Calculated properties

Compound & Symmetry & Case & Functional & Result \\
\hline
Zn3Rh2Ba & P6/mmm, No. 191 & - & r²SCAN & density of states within about 0.2 eV of the Fermi energy 0.241 states/eV per atom \\
Ga4N3As & P3m1, No. 156 & ε_biax = +3% in the (10-10) plane, all other strains zero & GFN1-xTB (tight binding) & energy relative to the unstrained structure 15.58 meV per atom; average in-plane stress (tensile positive) 4.961 GPa \\
cinnabar (HgS) & - & (0001)-plane biaxial strain: +2% & PET-OMAD-S+D3(BJ) (machine-learned potential) & softest optical mode frequency at q = 0 (negative if unstable) 35.03 cm^-1 \\
Li2CdTi6C3 & Cm & - & GGA-PBEsol & mean separation ⟨d⟩ between lithium and its 12 closest neighbors 3.056 Å; mean separation ⟨d⟩ between cadmium and its 12 closest neighbors 3.047 Å \\